DFT results

BaGeSi (Pmn2_1, no. 31)
functional: DD-RSH-CAM with spin-orbit coupling
calculated DD-RSH-CAM minimum direct gap minus fundamental gap: 0.12 eV

mercury(II) metavanadate (Cmce, no. 64)
functional: DD-RSH-CAM with spin-orbit coupling
calculated DD-RSH-CAM minimum direct gap minus fundamental gap: 0.04 eV

antimony telluride iodide (C2/m, no. 12)
functional: DD-RSH-CAM with spin-orbit coupling
calculated DD-RSH-CAM minimum direct gap minus fundamental gap: 0.36 eV

Al2Ti2GeO9 (R-3c)
functional: DD-RSH-CAM with spin-orbit coupling
calculated DD-RSH-CAM minimum direct gap minus fundamental gap: 0.13 eV

Cs2LiVO4 (I-4, no. 82)
functional: DD-RSH-CAM with spin-orbit coupling
calculated DD-RSH-CAM minimum direct gap minus fundamental gap: 0.00 eV

cubic boron monoarsenide (F-43m, no. 216)
functional: DD-RSH-CAM with spin-orbit coupling
calculated DD-RSH-CAM minimum direct gap minus fundamental gap: 2.23 eV

zirconium pyrovanadate (C2/c, no. 15)
functional: DD-RSH-CAM with spin-orbit coupling
calculated DD-RSH-CAM minimum direct gap minus fundamental gap: 0.04 eV

MgInAlS4 (I-4, no. 82)
functional: DD-RSH-CAM with spin-orbit coupling
calculated DD-RSH-CAM minimum direct gap minus fundamental gap: 0.12 eV